amorphous SiO₂ with 4.1 OH groups/nm², Co atom (in a molecule with no bond to the surface; bonded to 5 C and Co; one of 2 alike) of intact adsorbed dicobalt hexacarbonyl tert-butylacetylene, surface concentration Γ = 0.69 nm⁻²
functional: HSE06 ΔSCF on r²SCAN+rVV10 geometries
remark: its lab check passed, but had no case like this; one small patch, and a learned potential made the glass; the surface is metastable, as it has a lower form; its calibration, in a metal, may not carry over; less sure for a transition metal in a compound
core-level Co 2p3/2 binding energy (from the vacuum level of the adsorbate-free surface, calibrated to one measured line): 786.03 eV

InGaZnO4 in P2/m, Tc on Ga's site, with its cations ordered, net spin 2 μB at charge +2 and 3 μB at charge +1
functional: HISS + one-dimensional multiphonon theory with HSE06 coupling
remark: a lower electronic state was found; from an extrapolated curve; other routes probably dominate; such values missed their lab check badly, and real capture can be far faster
direct multiphonon capture cross-section at 300 K (electron capture at charge +2): 3.9e-16 cm²